Computed values

c-Si, pair made of substitutional Pt and O in an interstitial position (Pt_Si–O_i), charge -1, spin 1/2, about Cs symmetry, nucleus: Pt with 4 Si at 2.29 to 2.34 Å, part of the defect and with the most spin by PBEsol on HSE06 geometries (remark: transition-metal guests' couplings missed their lab check; not a gapped ground state in this method; sensitive to the k-mesh; much of the isotropic part may be the PAW potential's error; rough, as it's sensitive to the k-mesh; the orbital term is left out, and may be large) => isotropic ¹⁹⁵Pt hyperfine coupling a -95 MHz